DFT results

formula, space group, system, experiment, theory, result
HgS, Pnma, "temperature: 900, phases: crystal", -, r2SCAN+rVV10, DFT-MD volume of the crystalline solid at 900 K 25.84 Å³/atom
Zr7I6Br8, R3, -, -, r2SCAN meta-GGA, calculated electronic band gap 0.79 eV
Mn2GeO4, Fd-3m, -, "Mn2GeO4 (δ, Sr2PbO4 type, Pbam): density = 5.676 g/cm³ (X-ray density, quenched from high pressure, X-ray diffraction)", r2SCAN+U, density ρ 5.22 g/cc; signed distance to the hull of all other phases (positive above) 6 meV/atom
ordered Bi6W0.5Mo1.5TeO18, P1, -, -, r2SCAN meta-GGA, B0 56 GPa